{"compound": "ZrTiTe2", "space_group": "P-6m2", "system": "2 + 2 superlattice", "method": "PBEsol", "reflectance (589 nm) [%]": 46.04, "n at 589 nm": 3.491, "k (589 nm)": 2.389, "n at 193 nm": 1.826, "k (193 nm)": 2.317}
{"compound": "Sr₂MnZnO₂Se₂", "space_group": "No. 156", "method": "PBEsol", "reflectance (589 nm) [%]": 20.31, "n at 589 nm": 2.637, "k (589 nm)": 0.094, "n at 193 nm": 2.250, "k (193 nm)": 1.487}
{"compound": "Ni₂PdPtSi₂", "space_group": "No. 99", "system": "superlattice with a 1 + 1 repeat", "method": "LDA", "reflectance (589 nm) [%]": 52.22, "n at 589 nm": 3.076, "k (589 nm)": 3.023, "n at 193 nm": 1.836, "k (193 nm)": 1.902}
{"compound": "Mg₂TiVIr₂Zn₂", "space_group": "No. 31", "system": "superlattice with a 2 + 2 repeat", "method": "SG4", "reflectance (589 nm) [%]": 59.25, "n at 589 nm": 2.837, "k (589 nm)": 3.623, "n at 193 nm": 1.324, "k (193 nm)": 1.981}
{"compound": "MoMnCoGa", "space_group": "No. 216", "method": "PBEsol", "reflectance (589 nm) [%]": 62.03, "n at 193 nm": 1.512, "k (193 nm)": 2.154}
{"compound": "Sr2InSi", "space_group": "Amm2", "method": "r2SCAN-L", "reflectance (589 nm) [%]": 44.77, "n at 589 nm": 3.120, "k (589 nm)": 2.370, "n at 193 nm": 1.054, "k (193 nm)": 1.651}
{"compound": "InVO4", "space_group": "I41/a", "method": "r2SCAN", "remark": "doubtful: two programs disagree under PBEsol", "reflectance (589 nm) [%]": 20.04, "k (589 nm)": 0.001, "k (193 nm)": 1.705}
{"compound": "MgCdTe₂", "space_group": "No. 123", "system": "superlattice with a 1 + 1 repeat", "method": "TPSS", "reflectance (589 nm) [%]": 38.37, "n at 589 nm": 4.151, "k (589 nm)": 0.637, "n at 193 nm": 1.294, "k (193 nm)": 2.382}
{"compound": "Hf₂TaNbMn₄", "space_group": "No. 123", "system": "superlattice with a 1 + 1 repeat", "method": "r2SCAN", "reflectance (589 nm) [%]": 54.41, "n at 193 nm": 1.332}
{"compound": "Cd₂Ti₄SiC", "space_group": "No. 13", "system": "superlattice with a 2 + 2 repeat", "method": "PBEsol", "reflectance (589 nm) [%]": 48.91, "n at 589 nm": 2.994, "k (589 nm)": 2.737, "n at 193 nm": 1.111, "k (193 nm)": 2.191}
{"compound": "FeRuSi₄", "space_group": "No. 51", "system": "superlattice with a 2 + 2 repeat", "method": "PBEsol", "reflectance (589 nm) [%]": 44.31, "n at 589 nm": 4.140, "k (589 nm)": 1.820, "n at 193 nm": 2.322, "k (193 nm)": 3.115}
{"compound": "Ni₂Pd₂Si", "space_group": "No. 65", "system": "superlattice with a 3 + 3 repeat", "method": "r2SCAN", "reflectance (589 nm) [%]": 57.35, "n at 589 nm": 2.522, "k (589 nm)": 3.354, "n at 193 nm": 1.236, "k (193 nm)": 1.756}
{"compound": "Ag₃Au₃Sn₂", "space_group": "No. 25", "system": "superlattice with a 1 + 1 repeat", "method": "LAK", "reflectance (589 nm) [%]": 73.71, "n at 589 nm": 2.089, "k (589 nm)": 4.716, "n at 193 nm": 1.105, "k (193 nm)": 1.613}
{"compound": "Mo₂RhNi", "space_group": "No. 59", "method": "PBEsol", "reflectance (589 nm) [%]": 62.34, "n at 589 nm": 4.492, "k (589 nm)": 4.189, "n at 193 nm": 1.003, "k (193 nm)": 2.748}
{"compound": "K2ScInO4", "space_group": "P-6m2", "system": "2 + 2 superlattice", "method": "HSE06+BSE", "reflectance (589 nm) [%]": 10.72, "n at 589 nm": 1.974}
{"compound": "AgCu2InBi2", "space_group": "P-4m2", "method": "PBEsol", "reflectance (589 nm) [%]": 71.86, "n at 589 nm": 1.935, "k (589 nm)": 4.346, "n at 193 nm": 0.830, "k (193 nm)": 1.894}
{"compound": "Al₂SnBi₂", "space_group": "No. 139", "method": "PBEsol", "reflectance (589 nm) [%]": 81.63, "n at 589 nm": 1.846, "k (589 nm)": 5.665, "n at 193 nm": 0.360, "k (193 nm)": 2.055}
{"compound": "NiSnBi₂", "space_group": "No. 156", "method": "PBEsol", "reflectance (589 nm) [%]": 54.67, "n at 589 nm": 2.685, "k (589 nm)": 3.180, "n at 193 nm": 0.916, "k (193 nm)": 1.807}
{"compound": "CrN", "space_group": "No. 62", "measured": "CrN (Fm-3m): refractive index = 1.6 (film, at 248 nm)", "method": "r2SCAN-L", "reflectance (589 nm) [%]": 56.87, "n at 589 nm": 3.253, "k (589 nm)": 3.476, "n at 193 nm": 2.238, "k (193 nm)": 2.502}
{"compound": "cubic perovskite SrTiO₃", "measured": "refractive index = 2.409 (cubic, at 589 nm, synthetic)", "method": "HSE06+BSE", "reflectance (589 nm) [%]": 18.96, "n at 589 nm": 2.542}
{"compound": "Hf₄GaSn", "space_group": "No. 57", "system": "superlattice with a 2 + 2 repeat", "method": "PBEsol", "reflectance (589 nm) [%]": 43.51, "n at 589 nm": 3.374, "k (589 nm)": 2.181, "n at 193 nm": 2.075, "k (193 nm)": 2.710}
{"compound": "Ta4CoNi", "space_group": "Cmmm", "system": "2 + 2 superlattice", "method": "PBEsol", "reflectance (589 nm) [%]": 60.61, "n at 589 nm": 3.471, "k (589 nm)": 3.906, "n at 193 nm": 1.614, "k (193 nm)": 2.604}
{"compound": "BaSrAu2As2", "space_group": "P-3m1", "system": "1 + 1 superlattice", "method": "LDA", "reflectance (589 nm) [%]": 49.67, "n at 589 nm": 3.829, "k (589 nm)": 2.667, "n at 193 nm": 1.611, "k (193 nm)": 1.659}
{"compound": "Sr₄CdInSi₂", "space_group": "No. 25", "system": "superlattice with a 1 + 1 repeat", "method": "r2SCAN-L", "reflectance (589 nm) [%]": 44.01, "n at 589 nm": 2.720, "k (589 nm)": 2.365, "n at 193 nm": 0.995, "k (193 nm)": 1.553}
{"compound": "HgCu₂SbS₄", "space_group": "No. 121", "method": "WC", "reflectance (589 nm) [%]": 36.33, "n at 589 nm": 3.313, "k (589 nm)": 1.487, "n at 193 nm": 1.873, "k (193 nm)": 2.004}
{"compound": "YbPdPtPb", "space_group": "No. 123", "system": "superlattice with a 3 + 3 repeat", "method": "r2SCAN", "reflectance (589 nm) [%]": 67.96, "n at 589 nm": 1.876, "k (589 nm)": 3.892, "n at 193 nm": 1.219, "k (193 nm)": 1.770}
{"compound": "TaCo₄Cu", "space_group": "No. 216", "method": "PBEsol", "reflectance (589 nm) [%]": 59.62, "n at 589 nm": 3.048, "n at 193 nm": 1.044}
{"compound": "Ag₂BiSb", "space_group": "No. 51", "system": "superlattice with a 1 + 1 repeat", "method": "r2SCAN", "remark": "doubtful", "reflectance (589 nm) [%]": 76.65, "n at 589 nm": 1.736, "k (589 nm)": 4.718}
{"compound": "TaNbPd", "space_group": "P4/mbm", "system": "1 + 1 superlattice", "method": "WC", "reflectance (589 nm) [%]": 61.70, "n at 589 nm": 3.180, "n at 193 nm": 1.401, "k (193 nm)": 2.098}
{"compound": "Sc₂AlGaN₄", "space_group": "No. 6", "system": "superlattice with a 1 + 1 repeat", "method": "HSE06+BSE", "reflectance (589 nm) [%]": 19.00, "n at 589 nm": 2.545}
{"compound": "KNbO3", "space_group": "P4mm", "measured": "KNbO3 (Amm2): refractive index = 2.33 (at 633 nm)", "method": "EV93", "reflectance (589 nm) [%]": 18.62, "n at 589 nm": 2.518, "k (589 nm)": 0.000, "n at 193 nm": 1.328, "k (193 nm)": 0.454}
{"compound": "Hg₃ZnSeSTe₂", "space_group": "No. 156", "system": "superlattice with a 1 + 1 repeat", "method": "PBEsol", "reflectance (589 nm) [%]": 32.78, "n at 589 nm": 3.476, "k (589 nm)": 0.806, "n at 193 nm": 1.628, "k (193 nm)": 2.017}